[TPSS] RbKO in R3̄m, No. 166: E_form = -1.0 eV/atom